First-principles data

1. BaSrZrTiO6 [Pmm2]: SevenNet-0 (machine-learned potential) (remark: doubtful: the cell and its end members may not have kept one structure) mixing energy relative to Ba$_2$ZrTiO$_6$ and Sr$_2$ZrTiO$_6$ in the P4mm structure 3.028 meV atom⁻¹